According to PBEsol, K2TaNbO6 in Fm-3m has a mixing energy relative to KNbO3 and KTaO3 in the Pm-3m structure of 0.390 meV/atom.